Simulation summary

the gas-phase abstraction Al(CH3)3 + O → Al(CH2)(CH3)2 + OH | ωB97M-V//ωB97X-D3(BJ) | Eckart tunneling factor at the highest transition state (100 °C) 1 | Eckart tunneling factor at the highest transition state (200 °C) 1 | Eckart tunneling factor at the highest transition state (300 °C) 1 | Eckart tunneling factor at the highest transition state (400 °C) 1
Mo in No. 229, complex of an interstitial N atom and a substitutional S_Mo defect, 108-atom host supercell | PBEsol on rescaled r2SCAN geometries (remark: not checked against measurements; the interaction reaches far, so further shells and periodic images may matter) | binding energy (of the most stable configuration found, positive if they attract) 0.993 eV
Hf0.5Zr0.5O2:(Ga,P) in the polar Pca2₁ phase, on 6.25% and 6.25% of cation sites respectively, mechanically free, single Hf14Zr14Ga2P2O64 SQS, monodomain, long axis as 1, polarization as 3, sign of P taken from the fluorite reference | DFT-LDA (remark: not checked against measurements; functionals disagree widely) | piezoelectric constant d33 -0.9 pm/V | piezoelectric constant d33,f of a clamped film (along c) -2.32 pm/V
V_O in a-In-Ga-Zn-O (In:Ga:Zn = 3:1:1), per-site values, averaged | DD-PBE0 + transition-state theory with r2SCAN prefactors (remark: a learned potential made the glass; not checked against measurements; only 14 of 32 sites gave a value; in r2SCAN it would probably ionise first at most sites; a larger cell would probably lower r2SCAN's barrier at most sites) | log10 of the lowest-barrier hop's rate per second (charge 0, the vacancy moves, at 100 °C) -9.3 | log10 of the lowest-barrier hop's rate per second (charge 0, the vacancy moves, at 250 °C) -2.7 | log10 of the lowest-barrier hop's rate per second (charge 0, the vacancy moves, at 400 °C) 0.9
the reaction cyclo[C(CH3)(SiH2)CHCHCHCH]* → (MeCp)* + SiH2* on Si-terminated HfSi(210) (axes b < c < a) | harmonic transition-state theory on optB88-vdW//rev-vdW-DF2 (remark: the same calculation in rev-vdW-DF2 missed its lab check on barriers) | log10 of the forward rate constant in s⁻¹ (200 °C) 11.3 | log10 of the forward rate constant in s⁻¹ (300 °C) 11.9 | log10 of the forward rate constant in s⁻¹ (400 °C) 12.2 | log10 of the backward rate constant in s⁻¹ (300 °C, per site at unit coverages) 3.2
HfN in No. 225, suspended (111)-oriented film, 0.39 nm in thickness,, atomic layers: 3, termination: Hf on both faces | PBEsol on rescaled r2SCAN geometries (remark: not checked against measurements) | excess energy over the bulk crystal (0 K, surplus atoms referred to Hf metal) 0.756 eV/atom | excess energy per nominal surface area (0 K, surplus atoms referred to Hf metal) 2.09 J/m²
ZrO2 in the tetragonal P42/nmc phase with 6.25% yttrium and 3.12% tungsten substitution on the cation sublattice, cell and ions relaxed to zero stress, single Zr29Y2WO64 SQS cell | DFT-LDA (remark: the same calculation in r2SCAN+rVV10 missed its lab check) | mean static permittivity (at fixed strain) 37.8 | lowest principal static permittivity (at fixed strain) 24.2 | middle principal static permittivity (at fixed strain) 41.8 | highest principal static permittivity (at fixed strain) 47.5
NiSi2 in Fm-3m, Ir migration by the vacancy mechanism, starting from Ir on Si's site and a vacancy of Si, whose lowest pair has Ir moved to Ni's site | PBEsol on r2SCAN geometries (remark: not checked against measurements; may not be converged with the cell's size; the host rearranges differently round the pair and the lone vacancy) | solute-vacancy binding energy (positive if they attract) -0.20 eV